First-principles data

compound  system  functional  remark  stable charge with the Fermi level at the VBM of β-Ga2O3 [e]  stable charge with the Fermi level at the CBM of β-Ga2O3 [e]
interstitial H near the interface of amorphous Al2O3 on β-Ga2O3(-201)  1.2 Å deep in the amorphous Al2O3 measured from interface #2, number of bonds: 1 to O for charge +1 e, 1 to Ga for charge -1 e  HISS  one site in one model; shallow levels aren't counted  1  -1